| compound | symmetry | method | remark | formation energy referenced to the Pnnm phases of Mg2C3 and Ca2C3 [meV/atom] |
|---|---|---|---|---|
| orthorhombic CaMgC3 | Pmn2_1, No. 31 | PBEsol | doubtful: the cell and its end members may not have kept one structure | 18.46 |